Q: What does DFT-PBEsol give for InGa2PSb2 (010) (Cm) (6.4 Å thick film) (remark: doubtful: the gap is so narrow that the bands may be crossed or inverted)?
A: The computed band gap is 0.08 eV.

Q: What does r²SCAN+D3(BJ) give for In2Al2SSe3 (Pm)?
A: The computed band gap is 1.57 eV.

Q: What does DFT-HSE06 give for ZnSnAsSb (010) (Cc) (12.9 Å thick film)?
A: The computed band gap is 0.76 eV.

Q: What does DFT-r2SCAN give for PdCu2 (I4/mmm)?
A: The computed band gap is 0.00 eV.